When a (11-20) film of Mo2C (about 10 Å thick) is calculated with vdW-DF3-opt2, the DOS near EF (about ±0.2 eV) is 0.861 states/eV per atom. When the (112̄0) surface plane of chromium aluminum carbide (Cr₂AlC) (space group #166) (8.4-Å-thick slab) is calculated with HSE12s (remark: doubtful: it includes the strain energy of another functional's geometry), the γ_surf is 1.43 J m⁻². When Ti₃CN₂ (space group #63) is calculated with DFT-PBEsol (remark: without LO-TO splitting), the highest Γ-point phonon frequency is 638 1/cm. When Ga substituting for Zn (site 4 of 4) in Cd3Zn4Te7 (space group R3m) (25% Ga) is calculated with DFT-r2SCAN, the cell length a is 4.521 Å, the lattice parameter c is 76.24 Å, the average distance from the dopant site to its 4 nearest neighbors is 2.712 Å and the lattice volume change on a per-atom basis is 2.464 %.